Computed values

hcp aluminium (space group P6₃/mmc), (112̄0) surface plane, film thickness 21.5 Å
functional: rSCAN
remark: doubtful: it includes the strain energy of another functional's geometry
surface formation energy: 1.00 J m⁻²
experiment: Al (Fm-3m): mean surface energy 1.1 J/m² (300 K, approximate)

hexagonal zirconium titanium carbide ZrTi₂C (space group P6₃/mmc), (112̄0) surface plane, film thickness 6.1 Å
functional: PET-OMAD-S (machine-learned potential)
surface formation energy: 2.39 J m⁻²

orthorhombic cesium lithium chloride Cs₂LiCl₃ (space group Cmcm), (110) surface plane, film thickness 12.6 Å
functional: DFT (PBE)
surface formation energy: 0.16 J m⁻²

thortveitite-type cadmium diarsenate (space group C2/m), (110) surface plane, film thickness 16.7 Å
functional: PBE+D3
remark: doubtful: it includes the strain energy of another functional's geometry
surface formation energy: 0.54 J m⁻²

Ga3AlP2As2 (space group Cm), (010) surface, 8.0 Å film
functional: DFT (PBE)
surface formation energy: 0.66 J m⁻²

RuPt (space group P-6m2), (11-20) surface, 9.6 Å film
functional: DFT-LDA
remark: doubtful: it includes the strain energy of another functional's geometry
surface formation energy: 2.91 J m⁻²

monoclinic Ga₂PAs (space group C2/m), (001) surface plane, film thickness 6.7 Å
functional: PET-OMat-S+D3(BJ) (machine-learned potential)
surface formation energy: 0.80 J m⁻²

ZrOSe (space group P213), (001) surface, 5.8 Å film
functional: DFT (PBEsol)
surface formation energy: 1.07 J m⁻²